DFT results

compound & space group & theory & magnetic moment per atom [Bohr magnetons per atom] \\
\hline
V3FeO8 & Cm, #8 & r²SCAN+U & 0.00 \\
NiGd6Si2S14 & P3, #143 & r2SCAN & 0.00 \\
NpLa3P2N8 & P-3m1, #164 & r2SCAN & 0.00 \\
Au2Pd5Cr & I4/mmm, #139 & r2SCAN & 0.51 \\
Mo3Ra4O10 & Immm, #71 & r²SCAN+U & 0.00 \\
CrAl2S4 & I-4, #82 & r2SCAN & 0.00 \\
ZrCr2 & Cmcm & r2SCAN & 0.05 \\
NbTiNaSe4 & Cm, #8 & r2SCAN & 0.00 \\
NpIn2KI6 & R3, #146 & r²SCAN+rVV10 & 0.40 \\
Ga2Pd3Mn & P2/m, #10 & r2SCAN & 0.00 \\
Pt3Ni & R-3m, #166 & r2SCAN & 0.43 \\
NpLiCs2I6 & R-3m, #166 & r²SCAN+U & 0.40 \\
Ir3VLa2Ge4 & P-4m2, #115 & r2SCAN & 0.00 \\
NpLiBr4 & Imma, #74 & r²SCAN+rVV10 & 0.00 \\
CrV3Ti2 & R-3m, #166 & r2SCAN & 0.33 \\
MnCa5Br12 & C2/m, #12 & r²SCAN+U+rVV10 & 0.28 \\
In3AuLa4 & P4/mmm, #123 & r2SCAN & 0.03 \\
ordered EuI0.5Br1.5 & P63mc, #186 & r²SCAN+rVV10 & 2.33 \\
PdCo2Hf2 & P4/mbm, #127 & r2SCAN & 0.00 \\
La5Si2As & I4/mcm, #140 & r2SCAN & 0.23 \\
GdNiBr & P-3m1 & r²SCAN+rVV10 & 2.33 \\
RuMn3Ti4 & P4/mmm, #123 & r2SCAN & 0.32 \\
Eu2CaAsCl3 & P4/mmm, #123 & r²SCAN+rVV10 & 2.00 \\
HfCe2Li3S6 & C2/m, #12 & r2SCAN & 0.00 \\
Al2Co9Ta & P4/mmm, #123 & r2SCAN & 1.14 \\
Fe-I boracite (Fe3B7O13I) & F-43c, #219 & r²SCAN+U & 0.00 \\
SnMnAg2S4 & I-42m, #121 & r2SCAN & 0.00 \\
Nb3TiZr & Cmcm, #63 & r2SCAN & 0.00 \\
FeNi2ZnN & P4/mmm & r2SCAN & 0.00 \\
IrMnYGe2 & I-4m2, #119 & r2SCAN & 0.00 \\
ScCoIr2B & P4/mmm & r2SCAN & 0.30 \\
Al2PdIr2CrTi2 & P-4m2, #115 & r2SCAN & 0.16 \\